Calculated properties

Q: What does r²SCAN molecular dynamics give for the recoil ejection of HfCl from the surface of m-HfO2(001), bare and reconstructed, then with O replaced by 2 Cl at 2.8 per nm² (kick along the outward normal to the group HfCl as a whole with ligands that it shared with its neighbours, which has 4 Hf-O, 1 Hf-Cl and 1 Cl-Hf bonds to the surface and whose Hf lies 3.39 Å below the highest atom, 1.06 nm² cell at 0 K, one trajectory after a recoil of 17.78 eV, the departing fragment being the kicked atoms with any ligands that hung on them, less any that have broken away) (remark: may be off, as the trajectory didn't conserve energy well)?
A: The upward displacement of the departing fragment at t = 14.46 fs is 0.56 Å, the upward displacement of the departing fragment at t = 27.07 fs is 1.00 Å, the upward displacement of the departing fragment at t = 44.39 fs is 1.53 Å, the upward displacement of the departing fragment at t = 65.39 fs is 2.06 Å, the upward displacement of the departing fragment at t = 86.39 fs is 2.52 Å and the upward displacement of the departing fragment at t = 112.9 fs is 3.02 Å.

Task: estimate the r²SCAN molecular dynamics result for the recoil ejection of AlO from the surface of initially bare Al(110), then modified (added O: 2.2 per nm²) (kick along the outward normal to the group AlO as a whole with ligands that it shared with its neighbours, which has 6 Al-Al, 1 Al-O and 2 O-Al bonds to the surface and whose Al lies 1.29 Å below the highest atom, 0.90 nm² cell at 0 K, one trajectory after a recoil of 8.59 eV, the departing fragment being the kicked atoms with any ligands that hung on them, less any that have broken away).
Answer: upward displacement of the departing fragment at t = 8.66 fs 0.52 Å, upward displacement of the departing fragment at t = 17.92 fs 1.02 Å, upward displacement of the departing fragment at t = 29.14 fs 1.55 Å, upward displacement of the departing fragment at t = 40.02 fs 2.03 Å, upward displacement of the departing fragment at t = 53.2 fs 2.53 Å and upward displacement of the departing fragment at t = 69.17 fs 3.00 Å

Q: What does r²SCAN molecular dynamics give for the recoil ejection of MoO4 from the surface of monolayer of MoS2, then modified (S replaced by 2 O: 11.5 per nm²) (kick along the outward normal to the group MoO4 as a whole with ligands that it shared with its neighbours, which has 2 Mo-O and 3 O-Mo bonds to the surface and whose Mo lies 1.85 Å below the highest atom, 1.40 nm² cell at 0 K, one trajectory after a recoil of 24.06 eV, the departing fragment being the kicked atoms with any ligands that hung on them, less any that have broken away)?
A: The upward displacement of the departing fragment at t = 85.38 fs is 3.53 Å, the upward displacement of the departing fragment at t = 101.88 fs is 4.04 Å, the upward displacement of the departing fragment at t = 118.45 fs is 4.50 Å, the upward displacement of the departing fragment at t = 141.22 fs is 5.03 Å, the upward displacement of the departing fragment at t = 164.05 fs is 5.52 Å and the upward displacement of the departing fragment at t = 173.51 fs is 6.14 Å.

Q: What does r²SCAN molecular dynamics give for the recoil ejection of SiF(OH) from the surface of siloxane-reconstructed bare α-quartz SiO2(0001) after addition of HF at 3.5 nm⁻² (kick along the outward normal to the group SiF(OH) as a whole, which has 2 Si-O bonds to the surface and whose Si lies 2.08 Å below the highest atom, 1.44 nm² cell at 0 K, one trajectory after a recoil of 19.79 eV, the departing fragment being the kicked atoms with any ligands that hung on them, less any that have broken away)?
A: The upward displacement of the departing fragment at t = 7.01 fs is 0.53 Å, the upward displacement of the departing fragment at t = 14.2 fs is 1.01 Å, the upward displacement of the departing fragment at t = 23.18 fs is 1.50 Å, the upward displacement of the departing fragment at t = 35.92 fs is 2.02 Å, the upward displacement of the departing fragment at t = 66.17 fs is 2.51 Å and the upward displacement of the departing fragment at t = 119.6 fs is 3.01 Å.